We ran transition-state theory on optB88-vdW//r2SCAN+rVV10 on 1,2,4-triazole adsorbed on clean TiN (100) facet (1.16 nm² supercell, gas pressure 10 Pa) (remark: not checked against measurements) and found that its log10 of the equilibrium fractional coverage by the intact molecule, ignoring reactions (250 °C) is -2.7.